First-principles data

GGA-PBEsol gives Mn2CrGa [Fm-3m] a magnetic moment of 0.3 Bohr magnetons per atom.

r²SCAN gives TiCoP (titanium cobalt phosphide) [#62] a ΔH_f of -1.1 eV/atom.

r2SCAN+U gives MnVO4 (manganese vanadium oxide) [#74] a maximum on-site magnetic moment of 3.29 μB, a μ_0M of 0.00 T and an energy change from FM to the most stable non-FM ordering of -36 meV per magnetic atom.

r2SCAN+rVV10 predicts that Rb4CdAs2 (rubidium cadmium arsenide) [#166] has a V/N of 42 Å3/atom.